First-principles data

compound & space group & method & optical reflectivity R at 450 nm [%] & optical reflectivity R at 550 nm [%] & optical reflectivity R at 633 nm [%] & optical reflectivity R at 650 nm [%] \\
\hline
Cu2Au7Al2 & Immm & DFT-r2SCAN & 49 & 66 & 73 & 74 \\
Ta$_3$PdN & Cmcm, orthorhombic & DFT-r2SCAN & 54 & 56 & 55 & 55 \\
Sr2Zn3InAl4 & P-4m2 & DFT-r2SCAN & 58 & 57 & 57 & 56 \\
Ca$_2$NiGe$_2$ & C2/m, monoclinic & DFT-r2SCAN & 43 & 48 & 45 & 45 \\